{"formula": "MnBi2Se2Te2", "sg": "P1, #1", "case": "As at the Se position (AsSe) (next to 3 Bi), 1 out of 8", "xc": "PBE+D3(BJ)", "substitution energy [eV]": 0.96}
{"formula": "Mg2SnZn3S3Se3", "sg": "P31m, #157", "case": "As at the Se position (AsSe), 1 out of 9", "xc": "PBE+D3(BJ)", "remark": "doubtful: it includes the strain energy of another functional's geometry", "substitution energy [eV]": 1.41}